Simulation summary

| compound | system | functional | remark | Bader charge of Zr (ground state) [e] | Bader charge of Zr (with the core hole, counting its charge) [e] |
|---|---|---|---|---|---|
| hydroxyl-covered monoclinic ZrO2(-111) with a bridging OH density of 4.5 × 10¹⁴ cm⁻² | surface Zr atom (bonded to 6 O, and to O of the adsorbate; 1.7 Å below the adsorbate-free surface's top heavy atom) beside intact adsorbed acetone, adsorbed at an areal density of 0.75/nm² | r²SCAN on r²SCAN+rVV10 geometries | a bond of the surface opens | 2.65 | 2.69 |